DFT results

Task: estimate the r2SCAN result for Rb₂BaHfSi₂O₈ (No. 164).
Answer: energy of formation -3.04 eV/atom

Q: What does G₀W₀@r2SCAN give for double perovskite Ba₂CaTeO₆ (start: r²SCAN)?
A: The least direct gap by G0W0 from r2SCAN is 5.96 eV and the excess of the least direct gap over the band gap by G0W0 from r2SCAN is 0.00 eV.

Task: estimate the r2SCAN result for Mg₂VO₃ (No. 8) (remark: the magnetic order is undecided).
Answer: net moment 0.17 μB/atom

Q: What does r2SCAN give for CuInP₂Se₆ (No. 163)?
A: The energy of formation is -0.29 eV/atom.